Calculated properties

When an In atom (with a share of the trapped electrons; neighbours O at 2.17, 2.21, 2.26, 2.32 and 2.36 Å; nearest metal In at 2.87 Å; 2.81 Å from the defect) at interstitial H (charge -1; as a hydroxyl; nearest metals Ga at 2.4 Å, In at 2.5 Å, In at 2.7 Å, In at 2.7 Å and In at 2.8 Å) in amorphous InGaO_x (In/Ga = 2/1) is calculated with LAK on r2SCAN geometries (remark: such values missed their lab check, which had only other elements; a learned potential made the glass; metals trap two of the electrons, and in HSE06 such forms are almost never as stable as charge +1), the QCC C_Q for In-115 is -206 MHz and the quadrupole asymmetry parameter η is 0.71.

When the Ru_Al defect in α-aluminum(III) oxide (space group R3̄c, rhombohedral) (charge +2, spin 3/2, about C3 symmetry, nucleus: Ru with 6 O at 1.89 to 1.96 Å, part of the defect and with the most spin) is calculated with r2SCAN on HSE06 geometries (remark: not checked against measurements), the C_Q(¹⁰¹Ru) is 6.36 MHz.

When an O atom (bonded to 2 Ga and 1 Zn; 3.78 Å from the defect) at interstitial H (charge +1; as a hydroxyl; nearest metals Ga at 2.4 Å, Ga at 2.5 Å, Zn at 2.8 Å, In at 3.4 Å and Zn at 3.5 Å) in a-In–Ga–Zn–O with cation ratio In:Ga:Zn = 1:3:6 is calculated with r2SCAN meta-GGA (remark: not checked against measurements; a learned potential made the glass; without the cell's charged background, about 0.2 eV higher per unit of positive charge; with the core hole its sign may differ), the initial-state contribution to the O 1s binding energy shift from the average over O atoms in the defect-free film is 0.51 eV and the initial-state O 1s core-level binding energy shift relative to the same atom in the defect-free structure is 0.33 eV.

When the ligand transfer F* + CCl4 → Cl* + CFCl3, which hands Cl to a top Al atom (originally bonded to 5 F) on α-AlF₃(011̄2) at its fivefold-coordinated site (cell area 1.92 nm²) is calculated with rev-vdW-DF2//r2SCAN+rVV10 (remark: r2SCAN+rVV10 missed its lab check on barriers; the ligand ends on another atom; the saddle may be that of another motion), the overall energy barrier, desorption included (largest energy rise from any state to any later state) is 0.69 eV.

When CH₂F₂(a) → CHF₂(a) + H(a) on the Rh(100) facet is calculated with harmonic transition-state theory on RPBE//rev-vdW-DF2 (remark: the reactant is unbound in this method, so this means little), the log10(k_1/s⁻¹), forward step, T = 200 °C is 5.1, the log10(k_1/s⁻¹), forward step, T = 300 °C is 6.3 and the log10(k_1/s⁻¹), forward step, T = 400 °C is 7.1.

When the reaction H(surface) + HBr(g) → Br(surface) + H2(g) on diamond(100)-(2×1), with one H on each dimer atom, after replacing 11.9 H per nm² by Br (1.01 nm² cell) is calculated with r2SCAN+rVV10 (remark: this method missed its lab check on metals; a rebuilt layer, which a real surface needn't reach), the mean energy change of the reaction on going from zero to this coverage is 1.76 eV and the mean ΔE_rxn from 7.9 nm⁻² up to this coverage is 3.73 eV.

When the recoil ejection of HfF4 from the surface of rearranged form of fluorinated monoclinic HfO2(-111), with F, then modified (O replaced by 2 F: 4.6 per nm²) (whole HfF₄ group kicked away from the surface along its normal, ligands shared with neighbours included, 2 Hf-F and 2 F-Hf surface bonds, Hf 1.26 Å below the topmost atom, 1.31 nm² slab cell at 0 K, single trajectory, 4.253 eV recoil) is calculated with r2SCAN molecular dynamics (remark: may be off, as the trajectory didn't conserve energy well), the F_restoring on HfF₄ at t = 467.03 fs is 0.10 eV/Å, the F_restoring on HfF₄ at t = 578.03 fs is 0.07 eV/Å and the F_restoring on HfF₄ at t = 695.02 fs is 0.07 eV/Å.

When a C atom (bonded to 4 Si at 1.86 to 1.95 Å; 3.1 Å from the defect's centre; 3.7 Å into the 4H-SiC from the interface) at a C vacancy (charge +2; 5.6 Å into the 4H-SiC from the interface) in a stack of 4H-SiC(11̄00)/SiO₂ interface structure is calculated with r2SCAN ΔSCF on HSE06 geometries (remark: atoms' shifts narrowly missed their lab check; one small model of the interface), the ΔBE(C 1s) vs. the interior average of defect-free 4H-SiC is 0.97 eV.

When gaseous AlMe3 (name: trimethylaluminium (TMA)) is calculated with binary-encounter-Bethe (BEB) theory on G0W0 levels//ωB97X-D3(BJ) (remark: this method missed its lab check), the σ_max (total electron-impact ionization) is 13.3 Å².

We ran DFT (PBEsol) on the band of the Hf-Cl stretch of Cl bonded to Hf (the lower in wavenumber of 2 such; one mode per cell) at the reacting site after the step N-H* + HfCl4 → N-HfCl3* + HCl on β-Si₃N₄(101̄0) with NH₂ and NH coverages of 4.5 and 4.5 nm⁻² (simulation cell of 1.3 nm²) (remark: such values missed their lab check in r2SCAN+rVV10; the product may have lower forms; less sure, as it couples to atoms that were held) and found that its band position (harmonic approximation) is 302 cm^-1.

We ran rev-vdW-DF2 on GaEt3 adsorbed on W(110), with half a layer of O in threefold hollows (2×1) (coverage 0.88 × 10¹⁴ cm⁻², molecular state) (remark: not checked against measurements) and found that its E_ads (negative for stable adsorption) is -0.94 eV.

When Alᵢ migration in cubic boron nitride (space group F4̄3m, cubic) (path: the lowest for long-range travel, charge +3) is calculated with DFT (PBEsol) (remark: not checked against measurements), the migration energy ΔE_m is 2.51 eV, the activation volume for migration (positive when the barrier increases with pressure) is 1.4 Å3, the strain derivative of the migration barrier for biaxial strain in the (001) plane (tensile positive) is -52 meV/%, the min. dE_m/dε over orientations (uniaxial stress ∥ [110], tensile ε > 0) is -140 meV/% and the max. dE_m/dε over orientations (uniaxial stress ∥ [110], tensile ε > 0) is 87 meV/%.